DFT results

SrMn(PO4)2 (P-3) was studied in r2SCAN+U, where its calculated bandgap equals 2.36 eV. Sc4MgGa3 (R-3m) was studied in r²SCAN, where its calculated bandgap equals 0.00 eV.